{"compound": "Sn on Ga's site with added H near the interface of amorphous Al2O3 on β-Ga2O3(-201)", "system": "0.5 Å into the β-Ga2O3 from interface 1", "method": "DFT-HSE06", "remark": "one site in one model; shallow levels aren't counted; includes a wider rearrangement of the stack", "favored defect charge state with the Fermi level at EV of β-Ga2O3 [e]": 2, "equilibrium charge state for EF at EC of β-Ga2O3 [e]": 0.00}